Computed values

When NbRuIrCo in Pmmm (+1.6% biaxial strain in the (001) plane) is calculated with MACE-MPA-0 (machine-learned potential), the total energy per atom referenced to zero strain is 9.032 meV per atom and the mean biaxial stress (tension positive) is 6.170 GPa.
We ran r²SCAN+D3(BJ) on B8 beryllium sulphide and found that its energy difference ΔE with respect to the wurtzite phase is 541.0 meV per atom.
We ran SevenNet-0 (machine-learned potential) on SrPbNb2O8 in C2/m and found that its bulk modulus K is 43 GPa.
We ran r²SCAN on tetragonal SnPb5C2 in I-4, #82 and found that its volumetric mass density is 8.805 g/cc, its average distance from each atom to its closest neighbor is 2.507 Å, its cell parameter a is 6.237 Å, its lattice parameter c is 11.43 Å and its average distance from C to its 4 nearest neighbors is 2.359 Å.